formula  case  functional  remark  energy relative to the wurtzite film [meV per formula unit]
layered hexagonal (held flat) GaN with Lu on 33.3% of the cation sites  clamped to the wurtzite phase's (0001) plane at 0% biaxial strain, one quasi-random Ga32Lu16N48 cell  r²SCAN  not checked against measurements  342.3